Simulation summary

At the r2SCAN level, rutile HfO2 [P4_2/mnm] (remark: doubtful: it includes the strain energy of another functional's geometry) shows an energy relative to the P21/c phase of 41.57 meV/atom.